Simulation summary

At the r2SCAN+U+rVV10 shifted to the HSE06 gap level, Cl5InMnSr in C2/c shows a refractive index at 589 nm at 4° to the c axis of 1.78, a refractive index n for 589 nm light polarised nearly normal to the b–c plane of 1.81 and an index of refraction along b at a wavelength of 589 nm of 1.83.